Simulation summary

- CaSi₂B₂O₈ (P-1): r²SCAN average second-order on-site IFC of Ca atoms 103 N/m, average second-order on-site IFC of Si atoms 539 N/m, average second-order on-site IFC of B atoms 482 N/m, average second-order on-site IFC of O atoms 378 N/m
- Ba₂ScGaS₅ (Cmc2₁): r²SCAN+rVV10 average second-order on-site IFC of Ba atoms 84 N/m, average second-order on-site IFC of Sc atoms 131 N/m, average second-order on-site IFC of Ga atoms 167 N/m, average second-order on-site IFC of S atoms 107 N/m
- Ag2BeSnTe4 (I-42m): r²SCAN+rVV10 average second-order on-site IFC of Ag atoms 58 N/m, average second-order on-site IFC of Be atoms 82 N/m, average second-order on-site IFC of Sn atoms 134 N/m, average second-order on-site IFC of Te atoms 110 N/m
- Na₃Y₃(BO₃)₄ (P6₃mc): r²SCAN average second-order on-site IFC of Na atoms 50 N/m, average second-order on-site IFC of Y atoms 258 N/m, average second-order on-site IFC of B atoms 626 N/m, average second-order on-site IFC of O atoms 313 N/m